Q: What does PBEsol give for Rb$_{2}$LaScS$_{4}$ in P-3m1?
A: The ε(0) is 15.6.

Task: estimate the r²SCAN result for WVPd$_{4}$ in P4/mmm.
Answer: heat of formation -0.14 eV per atom